Computed values

crystal; space group; theory; result
monoclinic GaAl3InBAs6; Cm, monoclinic; PET-OMat-S+D3(BJ) (machine-learned potential); "longitudinal wave speed cL in a polycrystal 5.190 km s⁻¹; transverse sound velocity vt of the polycrystalline aggregate 2.869 km s⁻¹; elastic Debye temperature θD 339.5 K"
trigonal NaScSSe; P3m1, trigonal; WC; volume per atom 24 Å^3/atom